{"formula": "Ni(PF3)* → Ni* + PF3* on the Si-terminated (111) surface of NiSi2", "xc": "rev-vdW-DF2", "d(Ni–P) at the transition state for the bond being cleaved [Å]": 3.63, "ν‡ (magnitude of the imaginary frequency, fixed slab) [cm^-1]": 28, "q_Bader(ads) at the TS [e]": -0.33, "ZPVE correction to the forward barrier height [eV]": -0.04}